First-principles data

| Formula | System | Theory | Bader charge of Hf (ground state) [e] | Bader charge of Hf (with the core hole, counting its charge) [e] |
|---|---|---|---|---|
| hydroxylated (1̄11) face of monoclinic-phase HfO₂ bearing 2.3 terminal and 2.3 bridging OH groups per square nanometer | surface Hf atom (bonded to 6 O, and to N of the adsorbate; 1.6 Å below the adsorbate-free surface's top heavy atom) beside intact adsorbed pyridine, surface coverage 0.76 nm⁻² | r2SCAN on r2SCAN+rVV10 geometries | 2.67 | 2.80 |